DFT results

At the LDA level, intermetallic Fe₅Ga (C2/m) shows a calculated band gap of 0.0 eV.